Calculated properties

CHGNet 0.3.0+D3(BJ) (machine-learned potential) gives Sn2S3Se (P-1) (+1.6% biaxial strain in the (100) plane) (remark: without LO-TO splitting) an ω_max(Γ) of 271 cm-1.

MACE-MPA-0 (machine-learned potential) predicts that Ti2NAs (R3m, No. 160) has an elastic constant C44 of 132.9 GPa, a ν (Hill average) of 0.300, a polycrystalline longitudinal sound velocity of 7.370 km s⁻¹, a vt (polycrystal) of 3.938 km s⁻¹ and a Debye characteristic temperature from elastic data of 559.9 K.

HSEsol gives Ga7P2As3Sb2 (R3m) (on the lattice of In7P2As3Sb2) a calculated bandgap energy of 0.00 eV.

HSE06 predicts that Zn3Al (Cmmm) (remark: doubtful: it relaxed to a cell whose proportions differ from the given one's by over 8%) has a min. optical phonon freq. at Γ (imag. as negative) of 76.28 cm-1.

evGW@r2SCAN gives Sr4BaS5 (I4/mmm) a calculated bandgap energy of 4.19 eV.

r2SCAN predicts that magnesium gallium selenide (MgGa2Se4) (P-42m, No. 111) has an enthalpy of formation of -0.92 eV atom⁻¹.

LDA gives Sr2YS3 (P-3m1, No. 164) a volume per atom of 23.3 Å3/atom.

WC predicts that GaAl3As4 (Pmm2) has an enthalpy of formation of -0.41 eV atom⁻¹.

WC predicts that Cu3BiS4 (I-42m) has a volume per atom of 20.1 Å3/atom.

r2SCAN predicts that MgCdHgZnS4 (Pm, No. 6) has an enthalpy of formation of -0.92 eV atom⁻¹.

r2SCAN predicts that BeCd3Te4 (Cm, No. 8) has a unit-cell edge length a of 14.86 Å, a b-axis lattice constant of 4.448 Å, a unit cell dimension c of 7.785 Å, a ρ of 5.605 g/cm³, an average nearest-neighbor distance ⟨dNN⟩ of 2.646 Å and a conventional unit-cell parameter β of 99.38 °.

PBEsol gives Ba3NBi (P6_3/mmc, No. 194) a volume per atom of 32.7 Å3/atom.

HSEsol gives Ni2Se (Cmcm) a density of electronic states g(E) within roughly 0.2 eV on either side of the Fermi level of 0.534 states/eV per atom.

PBEsol gives MgCd5Se6 (R3, No. 146) (remark: without LO-TO splitting) an ω_max(Γ) of 270 cm-1.

r2SCAN predicts that Ga2Al2BAs5 (R3m, No. 160) (+0.5% biaxial strain in the (10-10) plane) has a ΔE vs. the undeformed cell of 0.562 meV/atom and an average in-plane stress (tensile positive) of 0.849 GPa.

rev-vdW-DF2 gives TaSnSSe3 (P3m1) (+3% shear strain between [11-20] and [1-100]) a density of electronic states g(E) within roughly 0.2 eV on either side of the Fermi level of 0.381 states/eV per atom, a ΔE vs. the undeformed cell of 3.073 meV/atom and a tangential stress of 1.358 GPa.